amorphous SiO2 with 4.1 Si-CH3 per nm², C atom (in C11H20O2; bonded to 2 C and O) of reacted 2,2,6,6-tetramethyl-3,5-heptanedione (enol) (turned into C12H23O2 (with CH3 from the slab, on Si)), coverage 0.34 per nm² / HSE06 ΔSCF on r2SCAN+rVV10 geometries (remark: its lab check passed, but had no case like this; one small patch, and a learned potential made the glass; other products may be lower) / C 1s BE (vs. E_vac of the adsorbate-free surface, one-point calibration to experiment) 290.65 eV
hydroxylated m-HfO2(-111) slab with 2.3 singly coordinated and 2.3 bridge-bonded OH groups per nm² of surface, C atom (bonded to H and 2 C) of intact adsorbed acetylacetone (enol), at a coverage of 0.76/nm² / PBEsol ΔSCF on r2SCAN+rVV10 geometries (remark: its lab check passed, but had no case like this; at best metastable, as a reacted form is lower; a bond of the surface opens) / C 1s BE (vs. E_vac of the adsorbate-free surface, one-point calibration to experiment) 288.95 eV
adsorbate-free Ru(0001), C atom (bonded to 2 F, and to 2 Ru of the surface) of intact adsorbed CF2, at a coverage of 0.99/nm² / RPBE ΔSCF on r2SCAN+rVV10 geometries (remark: its lab check passed, but had no case like this) / C 1s core-level binding energy relative to EF (calibrated against one experimental peak) 286.52 eV